HfTe3(001) (P2_1/m)/Ga2O3(100) (C2/m) interface by r2SCAN+rVV10 (remark: this method failed a lab check: work of separation) -> ideal work of separation 0.372 J m-2
ZrAl3(001) (I4/mmm)/BaSnO3(100) (Pm-3m) interface, fit 3 by r2SCAN+rVV10 (remark: this method failed a lab check: work of separation) -> ideal work of separation 2.59 J m-2
single-layer PtSe2 in contact with VTe2 by r2SCAN+rVV10 -> work of separation without relaxation 0.298 J m-2, interfacial separation d_int 3.41 Å, WF of the contact 4.83 eV, vacuum level change (sheet-covered minus bare surface) 0.130 eV
R-3m LiPb(11-20) on Fm-3m LiBr(100), fit 2 by r2SCAN+rVV10 with HSE06 band edges (remark: this method failed a lab check: a barrier's change between two metals on one substrate) -> E_c − E_F at the interface 2.39 eV, E_F − E_v at the interface 3.74 eV
RhSi(110) (P2_13)/SrTiO3(110) (Pm-3m) interface by r2SCAN+rVV10 (remark: this method failed a lab check: work of separation) -> ideal work of separation 1.36 J m-2
SnO(001) (P4/nmm)/BeO(10-10) (P6_3mc) interface by r2SCAN+rVV10 with HSE06 band edges -> ΔE_v (film relative to the substrate) 3.89 eV, ΔE_c (film relative to the substrate) -5.46 eV
rhombohedral Os3Hf2Ge (R-3m, #166) by DFT-r2SCAN -> largest local moment 0.38 μ_B, μ_0M_s 0.00 T, modulus of the electron spin polarization P(E_F) 0.00 %, E(lowest non-FM order) − E(FM) -5 meV per magnetic atom
LiCl(100) (Fm-3m)/ZrO2(111) (Fm-3m) interface by r2SCAN+rVV10 with HSE06 band edges -> ΔE_v (film relative to the substrate) 0.0190 eV, ΔE_c (film relative to the substrate) 2.92 eV
interface of β-Ga1.5In0.5O3 with β-In0.25Al0.75GaO3, coherently strained to (010)-oriented β-In0.25Ga1.75O3 by a dielectric-dependent hybrid with spin–orbit coupling -> ΔE_c (second layer relative to the first layer) 0.959 eV, computed bandgap of the first layer 4.45 eV, computed bandgap of the second layer 5.39 eV
ZnS(110) (F-43m)/LaGaO3(001) (Pnma) interface by r2SCAN+rVV10 -> ideal work of separation 1.25 J m-2, closest atomic contact across the interface 2.01 Å, dipole-induced potential shift at the interface 1.16 eV
CsCl-type ReTi by DFT-r2SCAN -> enthalpy of formation -0.43 eV/atom
Co2FeAl(110) (Fm-3m)/YScO3(001) (Pnma) stack by r2SCAN+rVV10 with HSE06 band edges (remark: this method failed a lab check: a barrier's change between two metals on one substrate) -> E_c − E_F at the interface 3.08 eV, E_F − E_v at the interface 3.23 eV